Simulation summary

- Sn$_{3}$Si (P$\bar{4}$m2, tetragonal): MS2 (remark: doubtful: it includes the strain energy of another functional's geometry) mixing energy relative to Si and Sn in the Fd$\bar{3}$m structure 133.6 meV atom⁻¹